DFT results

| Crystal | System | Functional | Remark | Transition level above valence band of monoclinic HfO2 (+2/0) [eV] | Transition level above valence band of monoclinic HfO2 (0/-2) [eV] |
|---|---|---|---|---|---|
| an O vacancy with added 2 H near the interface of monoclinic HfO2(001) on amorphous SiO2 | 2.5 Å into the monoclinic HfO2 from interface 1 | HISS | one site in one model; the same calculation in HSE06 missed its lab check | 4.28 | 5.93 |